Simulation summary

Compound, Symmetry, System, Method, Remark, Result, measured
Zn6SSe2Te3, Pm, -, PET-OMat-S (machine-learned potential), without LO-TO splitting, top zone-centre optical mode 269 cm-1, -
FeIr₂Co, Pmmn, (001) in-plane biaxial strain of +1%, r2SCAN, doubtful, atomic volume 13.0 A^3/atom, -
ordered Ga₀.₅Al₀.₅As, C2/m, -, SG4, -, incompressibility 66 GPa, -
BaZrO₃, R3̄, using the SrZrO₃ cell parameters, DD-RSH-CAM, -, calculated band-gap energy 6.99 eV, "unstrained BaZrO3 (cubic perovskite, Pm-3m): band gap 5.3 eV"
InGa2Se3, C2/m, -, PBEsol+D3(BJ), -, atomic volume 24.7 A^3/atom, -
WFe₂Ni, P4/mmm, -, PET-OMat-S (machine-learned potential), -, incompressibility 195 GPa, -
BaPb₄S₅, Immm, -, PBEsol, -, formation energy from the elements -0.87 eV/atom, -
Hf₃Ru₄Zn, R3̄m, "+3% biaxial strain in (0001), no Poisson relaxation", PBEsol, -, electronic density of states near the Fermi level (within about 0.2 eV) 0.526 states/eV per atom; energy relative to the unstrained structure 39.11 meV atom⁻¹; mean in-plane stress (negative in compression) 12.38 GPa, -
L12 PtCu₃, -, -, PBEsol, -, electronic density of states near the Fermi level (within about 0.2 eV) 0.488 states/eV per atom; mean Fermi velocity ⟨vF⟩ 5.543 10⁵ m/s, -
CoPtPdCu, F4̄3m, -, HSE06, -, electronic density of states near the Fermi level (within about 0.2 eV) 0.475 states/eV per atom; spin polarization ratio near the Fermi energy -63.22 %; maximum spin magnetic moment on a single atom 2.360 μB, -
Li₂PdBr₆, R3̄, -, BEEF-vdW, -, lowest zone-center optical phonon frequency (negative if imaginary) 60.45 cm-1, -
Sr2RuPdZn, Imm2, -, MACE-MPA-0 (machine-learned potential), without LO-TO splitting, top zone-centre optical mode 183 cm-1, -
RbKMoCl₄Br₂, C2, "ε_[001] = -1.2%, uniaxial", PBEsol, -, atomic volume 27.8 A^3/atom, -
FeMnO₃, P2₁/m, at 4 GPa, PBEsol, -, atomic volume 9.8 A^3/atom, -
C₁₀H₈BrSb₃O₂, P2₁/m, -, TASK, -, calculated band-gap energy 0.73 eV, -
CaAgSe₂, P4/mmm, -, WC, -, formation energy from the elements -1.00 eV/atom, -